First-principles data

Within SevenNet-l3i5+D3(BJ) (machine-learned potential), GdOF (P4/nmm, #129) is found to have a mean atomic volume of 12 Å³/atom.